Formula, System, Functional, Remark, Result
2×1-reconstructed Ge(100) with SH and H sharing each dimer and no alternation of the SH side along the row, "reaction S-H* + ZnEt2 → S-ZnEt* + C2H6 (first ligand exchange), 1.28 nm² surface cell", rev-vdW-DF2//r2SCAN+rVV10, r2SCAN+rVV10 missed its lab check on barriers, "activation barrier relative to the adsorbed state 0.55 eV; transition state energy with respect to the isolated reactants 0.02 eV; reverse reaction barrier relative to the adsorbed product state 1.86 eV; overall reaction barrier, maximum energy rise from any state to a subsequent state, including product desorption 0.55 eV"
hydroxylated α-cristobalite SiO2(101) with 4.9 single silanols per nm², "reaction O-H* + MnCp2 → O-Mn(C5H5)* + CpH (first ligand exchange), 1.63 nm² surface cell", HSE06-D3(BJ)//r2SCAN+rVV10, r2SCAN+rVV10 missed its lab check on barriers; a spin crossing wasn't calculated, "activation barrier relative to the adsorbed state 0.04 eV; transition state energy with respect to the isolated reactants -0.52 eV; reverse reaction barrier relative to the adsorbed product state 0.60 eV; overall reaction barrier, maximum energy rise from any state to a subsequent state, including product desorption 0.63 eV"
fluorinated monoclinic ZrO2(-111) surface at a F coverage of 18.0 nm⁻², "ligand transfer F* + CCl4 → Cl* + CFCl3, which hands Cl to a top Zr atom (originally bonded to 5 F and 3 O), 1.33 nm² surface cell", rev-vdW-DF2//r2SCAN+rVV10, "r2SCAN+rVV10 missed its lab check on barriers; the saddle may be that of another motion; the starting site has a lower form; the surface is metastable, as it has a lower form", activation barrier relative to the adsorbed state 0.97 eV; TS energy relative to separated reactants 0.62 eV; E_TS − E_intermediate for the reverse step 0.36 eV
(110) face of alpha-PdCl2, "ligand transfer Cl* + Hacac → acac* + HCl, which hands acac to a top Pd atom (originally bonded to 4 Cl), 1.55 nm² surface cell", HSE06-D3(BJ)//r2SCAN+rVV10, r2SCAN+rVV10 missed its lab check on barriers; a lower path may exist; the saddle may be that of another motion, activation barrier relative to the adsorbed state 2.79 eV; TS energy relative to separated reactants 2.09 eV; E_TS − E_intermediate for the reverse step 0.02 eV